First-principles data

HfPtO4 [I41md] / SevenNet-l3i5+D3(BJ) (machine-learned potential) / V/N 12.0 Å³ per atom
potassium sodium silver telluride K3Na2AgTe3 [Amm2, orthorhombic] / PBE0-1/3+SOC / V/N 32.1 Å³ per atom